DFT results

PW91 predicts that tetragonal TaNiGa2 (space group I4/mmm) has a density of states N(E) averaged over approximately EF ± 0.2 eV of 1.140 states/eV per atom and a mean Fermi speed of 2.286 10⁵ m/s.